Calculations on HfNiSi [No. 216] with PW91 (remark: doubtful: it includes the strain energy of another functional's geometry) yield an E$_{f}$ of -0.79 eV per atom. With GGA-PBEsol, we obtain for Nb incorporated on the Zr sublattice (Nb$_{Zr}$) in zirconium disilicide [No. 15] (1 of 10 replaced) a density of states within about 0.4 eV of the Fermi energy of 0.288 states/eV per atom.